{"formula": "Ba4BiSbO8", "sg": "Cmmm, no. 65", "xc": "HSE06 hybrid DFT", "calculated minimum direct band gap [eV]": 3.221}